DFT results

| Compound | Symmetry | Functional | Result |
|---|---|---|---|
| Ti3PN | Cmcm, No. 63 | r2SCAN | density 4.98 g/cm³; decomposition energy (negative if stable) -53 meV atom⁻¹; cohesive energy (E_coh) 5.99 eV atom⁻¹; DOS at E_F 0.42 per eV per atom |
| Nb4GaGeC2 | P-6m2, No. 187 | r2SCAN | density 7.75 g/cm³; decomposition energy (negative if stable) 16 meV atom⁻¹; cohesive energy (E_coh) 6.55 eV atom⁻¹; DOS at E_F 0.34 per eV per atom |
| PdInSn2 | Cmce, No. 64 | r2SCAN+rVV10 | density 8.58 g/cm³; decomposition energy (negative if stable) 37 meV atom⁻¹; cohesive energy (E_coh) 3.81 eV atom⁻¹; DOS at E_F 0.28 per eV per atom |
| LaFeSi2 | Cmcm | r2SCAN | density 5.60 g/cm³; decomposition energy (negative if stable) 3 meV atom⁻¹; cohesive energy (E_coh) 5.06 eV atom⁻¹; DOS at E_F 0.39 per eV per atom |
| CaAu2S2 | I4_1/amd, No. 141 | r2SCAN+rVV10 | density 7.62 g/cm³; cohesive energy (E_coh) 4.15 eV atom⁻¹ |
| Sc2GeSe | P4/mmm, No. 123 | r2SCAN+rVV10 | density 4.90 g/cm³; decomposition energy (negative if stable) 20 meV atom⁻¹; cohesive energy (E_coh) 5.22 eV atom⁻¹; DOS at E_F 0.23 per eV per atom |
| Ta3Ru4Cu | Im-3m, No. 229 | r2SCAN | density 14.06 g/cm³; decomposition energy (negative if stable) 16 meV atom⁻¹; cohesive energy (E_coh) 6.96 eV atom⁻¹; DOS at E_F 0.39 per eV per atom |
| ScCuIn2 | Cmcm, No. 63 | PBEsol | density 7.29 g/cm³; decomposition energy (negative if stable) 68 meV atom⁻¹; DOS at E_F 0.48 per eV per atom |